| formula | system | theory | remark | adsorption energy before reaction (negative if bound) [eV] | reaction energy (from the separated reactants to the product) [eV] |
|---|---|---|---|---|---|
| Si(100)-(2×1):Cl with one Cl per dimer atom | etch step (*O)(*Si)(*SiCl)SiCl + HCl(g) → (*O)(*Si)SiCl2 + *SiHCl (HCl breaking the Si-Si dimer bond; O inserted in one of its back bonds), simulation box with 1.18 nm² in-plane area | rev-vdW-DF2//r²SCAN+rVV10 | not checked against measurements | -0.15 | -0.52 |